Calculated properties

Sr2PtAuAl4 (space group Amm2) | r2SCAN | unscreened Drude ħω_p: 4.35 eV | lowest principal unscreened plasma frequency: 3.60 eV | lowest bulk plasmon energy: 12.87 eV | LSPR quality factor −ε′/ε″ (λ = 633 nm): 0.32 | fraction of incident sunlight absorbed by an opaque specimen: 43 % | VLT (10 nm film): 39 %
KCeTe4 (space group P4/nbm, tetragonal) | r2SCAN+rVV10 | μ_Ce: 0.98 μ_B